{"formula": "Cu10Hg3S20Sn5Zn2", "sg": "C2", "case": "(001)-oriented surface, half a layer of Hg termination above S, Cu, S, Sn, S, Cu, S, Hg, S, Cu, S, Sn and S, from the bulk band edges", "xc": "HSE", "ionization potential (IP) [eV]": 5.50}
{"formula": "chalcopyrite copper gallium sulfide", "case": "(101)-oriented surface, S termination above Ga, S and Ga, from the bulk band edges", "xc": "r²SCAN", "ionization potential (IP) [eV]": 5.40}
{"formula": "RhBO3", "sg": "R-3c", "case": "(0001) surface, ending in half a plane of Rh over BO3, from the bulk band edges", "xc": "HSE", "ionization potential (IP) [eV]": 6.42}
{"formula": "HfZrSe4", "sg": "C2/m", "case": "(100) surface, ending in 2 Se over HfZr, from the bulk band edges", "xc": "HSE", "ionization potential (IP) [eV]": 6.08}
{"formula": "monoclinic perovskite bismuth scandate", "case": "(110)-oriented surface, half a layer of Sc termination above O, from the bulk band edges", "xc": "r²SCAN", "ionization potential (IP) [eV]": 5.37}
{"formula": "Ba2CrO4", "sg": "Pnma", "case": "(100)-oriented surface, Ba termination above 3 O, Cr and BaO, from the bulk band edges", "xc": "r2SCAN+U", "ionization potential (IP) [eV]": 3.27}
{"formula": "beta-cadmium diphosphide", "case": "(103)-oriented surface, P termination above Cd, from the bulk band edges", "xc": "r²SCAN", "ionization potential (IP) [eV]": 5.37}
{"formula": "CdZnTe2", "sg": "P3m1", "case": "(10-10) surface, ending in CdTe over ZnTe, from the bulk band edges", "xc": "r2SCAN+rVV10", "ionization potential (IP) [eV]": 5.28}
{"formula": "Hf3ZrO8", "sg": "P1", "case": "(10-1) surface, ending in 2 O over O and Zr, from the bulk band edges", "xc": "HSE", "ionization potential (IP) [eV]": 6.95}
{"formula": "B2Ga2O7Sr", "sg": "Cmcm", "case": "(111)-oriented surface, half a layer of O termination above GaB, O, half a layer of O and O, from the bulk band edges", "xc": "r²SCAN", "ionization potential (IP) [eV]": 8.12}
{"formula": "Ba2NdO6Ru", "sg": "C2/m", "case": "(001)-oriented surface, half a layer of Nd termination above O, from the bulk band edges", "xc": "r²SCAN", "remark": "4f levels left out", "ionization potential (IP) [eV]": 2.42}
{"formula": "BaO4Ru", "sg": "P2_1/c", "case": "(001)-oriented surface, half a layer of O termination above Ba, from the bulk band edges", "xc": "r²SCAN", "ionization potential (IP) [eV]": 5.48}
{"formula": "BaMgF4 (barium magnesium fluoride)", "sg": "Cmc2_1", "case": "(010)-oriented surface, F termination above F and Ba, from the bulk band edges", "xc": "HSE", "ionization potential (IP) [eV]": 9.89}
{"formula": "LaSe2", "sg": "P21/c", "case": "(001) surface, ending in LaSe2 over LaSe2, LaSe2, LaSe2 and LaSe, from the bulk band edges", "xc": "HSE", "ionization potential (IP) [eV]": 4.48}
{"formula": "Ca2ScWO6", "sg": "P21/c", "case": "(001) surface, ending in Ca2O2 over 2 O, from the bulk band edges", "xc": "HSE", "ionization potential (IP) [eV]": 2.22}
{"formula": "rhombohedral aluminum carbide", "case": "(0001)-oriented surface, Al termination above C, from the bulk band edges", "xc": "r²SCAN", "ionization potential (IP) [eV]": 4.14}
{"formula": "Cd2Se3TeZn2", "sg": "C2", "case": "(11-1)-oriented surface, Se termination above CdZn, from the bulk band edges", "xc": "HSE", "ionization potential (IP) [eV]": 6.11}
{"formula": "MnO4Ti", "sg": "P2_1/c", "case": "(10-1)-oriented surface, 2 O termination above MnTi, from the bulk band edges", "xc": "HSE", "ionization potential (IP) [eV]": 8.59}
{"formula": "AsBi3Se3", "sg": "P2_1/m", "case": "(001)-oriented surface, Se termination above BiAs, from the bulk band edges", "xc": "HSE", "ionization potential (IP) [eV]": 4.89}
{"formula": "Ba3O6Sb2", "sg": "P-1", "case": "(011)-oriented surface, Sb termination above Ba, from the bulk band edges", "xc": "r²SCAN", "ionization potential (IP) [eV]": 4.31}
{"formula": "α-copper pyrophosphate", "sg": "C2/c", "case": "(001)-oriented surface, Cu termination above 2 O, from the bulk band edges", "xc": "HSE", "ionization potential (IP) [eV]": 8.47}
{"formula": "As4Cu2Mg2Sr3", "sg": "P-3m1", "case": "(10-12)-oriented surface, half a layer of Sr termination above Cu, from the bulk band edges", "xc": "r²SCAN", "ionization potential (IP) [eV]": 2.61}
{"formula": "AgFSSr", "sg": "P4/nmm", "case": "(001)-oriented surface, half a layer of Ag termination above S, from the bulk band edges", "xc": "HSE", "ionization potential (IP) [eV]": 5.65}
{"formula": "BaCuFeLuO5", "sg": "P4mm", "case": "(103)-oriented surface, O termination above Cu, half a layer of O and LuO, from the bulk band edges", "xc": "r2SCAN+U", "ionization potential (IP) [eV]": 4.79}
{"formula": "C6H8CdI2N4", "sg": "C2/c", "case": "(001)-oriented surface, H termination above CH, from the bulk band edges", "xc": "r2SCAN+rVV10", "ionization potential (IP) [eV]": 5.21}
{"formula": "BaC2O4 (barium oxalate)", "sg": "P-1", "case": "(012)-oriented surface, 2 O termination above O, from the bulk band edges", "xc": "HSE", "ionization potential (IP) [eV]": 7.38}
{"formula": "YScO3 (yttrium scandate)", "sg": "R-3", "case": "(10-11)-oriented surface, O termination above Sc, from the bulk band edges", "xc": "HSE", "ionization potential (IP) [eV]": 6.67}
{"formula": "CsVF4", "sg": "P2/c", "case": "(10-1) surface, ending in Cs2F2 over 3 F, from the bulk band edges", "xc": "r2SCAN+U", "ionization potential (IP) [eV]": 3.83}
{"formula": "Ca2Ge7O16", "sg": "P-4b2", "case": "(100) surface, ending in O over O and Ge, from the bulk band edges", "xc": "HSE", "ionization potential (IP) [eV]": 9.01}
{"formula": "H3La3O8V", "sg": "P2_1/m", "case": "(121)-oriented surface, H (out of VO2H) termination above O (out of O2H), OH (out of O2H), 4 O, VO2 (out of VO2H) and 3 La, from the bulk band edges", "xc": "r2SCAN+U", "ionization potential (IP) [eV]": 3.79}
{"formula": "Ge7Si25", "sg": "P1", "case": "(001)-oriented surface, 4 Si termination above 4 Si, 4 Si and Ge2Si2, from the bulk band edges", "xc": "r²SCAN", "ionization potential (IP) [eV]": 5.26}
{"formula": "C8H12CoN2O4S", "sg": "Pmc21", "case": "(100) surface, ending in O over CoSO2, from the bulk band edges", "xc": "r2SCAN+rVV10", "ionization potential (IP) [eV]": 6.80}